Simulation summary

reaction Ru(tmm)(CO)3* → Ru(CH2C(CH)CH2)(CO)3* + H* on Ru(0001) precovered with 10.1 H per nm², 1.59 nm² cell, tmm: trimethylenemethane / harmonic transition-state theory on RPBE//rev-vdW-DF2 (remark: the search may have missed a lower arrangement of the layer; may be too fast, as any rise to the separated fragments isn't counted) / log₁₀ of the reaction probability per gas-surface collision at 300 °C, without blocking by the layer: -3.1
amorphous InGaZnO4 of low density (5.24 g/cm³), O atom (bonded to 2 In and 2 Zn at 1.92 to 2.23 Å), defect-free, quenched sample 3 / LAK on r²SCAN geometries (remark: such values missed their lab check; a learned potential made the glass) / C_Q(¹⁷O): 1.85 MHz
PH3 adsorbed on Al/Ir-terminated IrAl(110) / RPBE//rev-vdW-DF2 (remark: the same calculation in rev-vdW-DF2 missed its lab check) / binding energy to the surface (negative if bound): -1.30 eV
AlMe2(OiPr) adsorbed on hydroxylated monoclinic HfO2(-111), with 2.3 terminal OH, 2.3 bridging OH and 2.3 H2O per nm², undissociated, 0.76 molecules/nm² / r²SCAN+rVV10 in VASP (remark: not checked against measurements; counts from the monomer, though the vapour can be largely dimers) / ΔE_ads (negative means binding): -2.38 eV
gas-phase reaction GeH2(CO) → GeH2 + CO / a collision-limit estimate on PBE0-D3(BJ) (remark: not checked against measurements) / log10 of an upper bound on the high-pressure rate constant in s⁻¹ at 200 °C: 6.4 / log10 of an upper bound on the high-pressure rate constant in s⁻¹ at 300 °C: 8.1 / log10 of an upper bound on the high-pressure rate constant in s⁻¹ at 400 °C: 9.3
2H-MoSe₂:V (P63/mmc, 12.5% Mo-site substitution, [V] = 2.0×10²¹ cm⁻³), non-SOC calculation, bulk layered phase, ordered array of charge-neutral dopants, undoped lattice constants from r2SCAN+rVV10 / r²SCAN on r²SCAN+rVV10 geometries (remark: not checked against measurements) / VBM shift upon doping, with host-core alignment: 0.205 eV / spectral weight PKm(k) of the valence band edge state: 85 % / vanadium character of the valence band edge: 20 % / Ev(minority spin) − Ev(majority spin): 0.176 eV / CBM shift upon doping, with host-core alignment: 0.090 eV / remaining spectral weight at the bottom of the conduction band: 96 %
gas-phase dissociative electron attachment e⁻ + PEt2 → PEt⁻ + C2H5 / B2GP-PLYP-D3(BJ)//ωB97X-D3(BJ) (remark: not checked against measurements) / 0 K thermochemical threshold energy: 2.05 eV
gas-phase reaction NbHF4 → NbF4 + H / a collision-limit estimate on r²SCAN-D4//PBE0-D3(BJ) (remark: not checked against measurements) / log10 of an upper bound on the high-pressure rate constant in s⁻¹ at 200 °C: -9.6 / log10 of an upper bound on the high-pressure rate constant in s⁻¹ at 300 °C: -5.0 / log10 of an upper bound on the high-pressure rate constant in s⁻¹ at 400 °C: -1.8
zincblende boron phosphide, B-site Mo, charge state +1, 2 unpaired electrons / r²SCAN / Mo off-centering distance d_off: 0.00 Å
clean (101̄0)-oriented AlN surface, C atom (bonded to 3 H and C) of intact adsorbed EtSH, coverage = 1.08/nm2 / r²SCAN on r²SCAN+rVV10 geometries (remark: at best metastable, as a reacted form is lower) / net Bader charge of the carbon atom in the ground state: 0.01 e / final-state Bader charge of C, including the core-hole charge: -1.11 e / Bader electron gain ΔN of the adsorbate in response to core ionization (overestimates the transferred charge): 0.13
a-In-Ga-O (cation ratio In:Ga = 1:1), O atom (of a hydroxyl; neighbours In at 2.26 Å (which has 6 O), In at 2.28 Å (5 O), In at 2.33 Å (6 O); H at 0.980 Å; 0.98 Å from the defect) at interstitial H (charge +1; as a hydroxyl; nearest metals In at 2.7 Å, In at 2.7 Å, Ga at 2.8 Å, In at 2.8 Å and In at 2.9 Å) / LAK ΔSCF on r²SCAN geometries (remark: a learned potential made the glass; includes a lasting rearrangement of the glass; without the cell's charged background, about 0.2 eV higher per unit of positive charge) / O 1s core-level shift (CLS) from the mean O binding energy in the pristine film: 1.54 eV
isolated Zn adatom on Zn(0001) / transition-state theory on PBEsol with r²SCAN+rVV10's prefactor (remark: the same calculation in r2SCAN+rVV10 missed its lab check on barriers; only a scale, as the barrier is under 3 kT) / k_hop per path along the easiest direction (T = 25 °C): 3.8e+11 s⁻¹ / k_hop per path along the easiest direction (T = 100 °C): 4.2e+11 s⁻¹ / k_hop per path along the easiest direction (T = 250 °C): 4.7e+11 s⁻¹ / k_hop per path along the easiest direction (T = 400 °C): 5e+11 s⁻¹